Fr3HBrF (C2/m, monoclinic) was studied in r2SCAN (remark: doubtful: the cell and its end members may not have kept one structure), where its ΔE_mix vs. P-3m1 Fr3HF2 and P-3m1 Fr3HBr2 equals 51.72 meV atom⁻¹.